Computed values

Q: What does optB88-vdW give for hafnium niobium titanium carbide (HfNbTi2C4) (Cmmm)?
A: The density of states N(E) averaged over approximately EF ± 0.2 eV is 0.261 states/eV per atom.

Task: estimate the PET-MAD-S 1.6 (machine-learned potential) result for Y4Te5Se3 (Fmm2).
Answer: formation energy per atom -1.50 eV/atom

Task: estimate the PET-OMat-S (machine-learned potential) result for InYAgNaI6 (R3).
Answer: bulk modulus B 14 GPa

Task: estimate the r²SCAN result for intermetallic BaNiSn3 (I4mm).
Answer: phonon-limited basal-plane resistivity at room temperature 18.85 uOhm cm, ρc (phonon-limited, 300 K) 26.90 uOhm cm, electron-phonon coupling constant λ 0.329 and electronic MFP λe (T = 300 K) 10.17 nm

Q: What does r2SCAN+D3(BJ) give for zinc bismuth iodide (ZnBiI) (Cmcm) (+0.8% axial strain in the [001] direction)?
A: The distance from Zn to its farthest first-shell neighbor is 2.695 angstrom and the mean strain normal to the load axis is -0.323 %.

Q: What does MS1 give for VTi3C2P2 (P3m1)?
A: The density of states N(E) averaged over approximately EF ± 0.2 eV is 0.429 states/eV per atom.

Q: What does r²SCAN give for Ga4Sb3P (P-43m) (-1.5% axial strain in the [111] direction)?
A: The average volume per atom is 26.2 Å³/atom.

Q: What does r²SCAN give for rubidium potassium zirconium fluoride (RbKZrF6) (P312)?
A: The average electron effective mass is 0.89 m0.